crystal  symmetry  system  method  result
1T-NiTe2  P-3m1  -  r²SCAN+rVV10  mean absorption cross section per unit volume of a small sphere in water at wavelengths from 700 to 1350 nm 3.9 μm² per μm³; mean absorption cross section per unit volume of a small sphere in water at wavelengths from 400 to 700 nm 21.2 μm² per μm³
BaRhIn₂  Cmcm  -  r2SCAN  mean absorption cross section per unit volume of a small sphere in water at wavelengths from 700 to 1350 nm 6.7 μm² per μm³; mean absorption cross section per unit volume of a small sphere in water at wavelengths from 400 to 700 nm 22.1 μm² per μm³
B2 LuPd  -  wavelength: 633, thickness: 10  PBEsol  mean absorption cross section per unit volume of a small sphere in water at wavelengths from 700 to 1350 nm 5.6 μm² per μm³; ⟨ε_2^inter⟩ (λ = 800–2500 nm) 7.9
Ba6Pd2Si  P-62m  wavelength: 633, thickness: 10  PBEsol  mean absorption cross section per unit volume of a small sphere in water at wavelengths from 700 to 1350 nm 7.3 μm² per μm³; ⟨ε_2^inter⟩ (λ = 800–2500 nm) 21.8